First-principles data

With DFT (PBEsol), we obtain for a single Ti adatom on a bare wurtzite ZnO (10-10) slab (remark: the same calculation in r2SCAN+rVV10 missed its lab check on metal adatoms; a lower site may have been missed; the adatom is metastable, as it's lower once it enters or rearranges the surface) an E_ads (vs. isolated atom, negative = bound) of -5.019 eV.
With r²SCAN+rVV10, we obtain for a single Sn atom adsorbed on the pristine β-Si3N4(0001) surface (remark: this method missed its lab check on metal adatoms; the surface is metastable, as it has a lower form) an E_ads (vs. isolated atom, negative = bound) of -4.007 eV.
With r²SCAN+rVV10, we obtain for a single Mg atom adsorbed on monolayer 1T-ZrS2 (remark: this method missed its lab check on metal adatoms; may depend on the cell and k-mesh) an E_ads (vs. isolated atom, negative = bound) of -2.043 eV.
Calculations on a single W adatom on O-covered Rh(111) (θ_O = 0.25 ML) with DFT (PBEsol) (remark: the same calculation in r2SCAN+rVV10 missed its lab check on metal adatoms; a lower site may have been missed; the adatom is metastable, as it's lower once it enters or rearranges the surface; the added element's arrangement is assumed) yield an E_ads (vs. isolated atom, negative = bound) of -5.979 eV.
Calculations on the N monomer on monolayer MoSe2 with rev-vdW-DF2 (remark: not checked against measurements; the adatom is metastable, as it's lower once it enters or rearranges the surface) yield an E_ads (vs. isolated atom, negative = bound) of -2.413 eV.
Calculations on a single Ru atom adsorbed on the Pt(111) surface at a biaxial tensile strain of 1.5% with DFT (PBEsol) (remark: the same calculation in r2SCAN+rVV10 missed its lab check on metal adatoms) yield an E_ads (vs. isolated atom, negative = bound) of -5.542 eV.
Calculations on a single Ag adatom on bare rutile TiO2(110) with r²SCAN+rVV10 (remark: this method missed its lab check on metal adatoms; may depend on the cell and k-mesh; depends on the slab's thickness) yield an E_ads (vs. isolated atom, negative = bound) of -1.074 eV.
With RPBE, we obtain for a homoepitaxial Ag adatom on Ag(111) under 1.5% biaxial tensile strain (remark: the same calculation in r2SCAN+rVV10 missed its lab check on metal adatoms) an E_ads (vs. isolated atom, negative = bound) of -1.559 eV.
With r²SCAN+rVV10, we obtain for one Cu adatom on pseudomorphic 2 ML Cu/Mo(110) (remark: this method missed its lab check on metal adatoms; the adatom is partly embedded, or the surface buckles under it; the added element's arrangement is assumed) an E_ads (vs. isolated atom, negative = bound) of -3.854 eV.
Calculations on an isolated magnesium adatom supported on monolayer hexagonal BN with DFT (PBEsol) (remark: the same calculation in r2SCAN+rVV10 missed its lab check on metal adatoms) yield an E_ads (vs. isolated atom, negative = bound) of -0.066 eV.
With DFT (PBEsol), we obtain for an isolated Mo adatom on Cu(111) with 25% Co in the top layer (remark: the same calculation in r2SCAN+rVV10 missed its lab check on metal adatoms; functionals disagree on its spin; the added element's arrangement is assumed) an E_ads (vs. isolated atom, negative = bound) of -4.219 eV.
Calculations on a single Ir adatom on the Hf(0001) surface with RPBE (remark: the same calculation in r2SCAN+rVV10 missed its lab check on metal adatoms; the slab's magnetism may be an artefact) yield an E_ads (vs. isolated atom, negative = bound) of -7.836 eV.